Crystal	Symmetry	Method	Computed band gap [eV]
Al3Cu2CoTaScLi	#6	TASK	0.00
Mn3BeTe4	#115	B1WC	2.43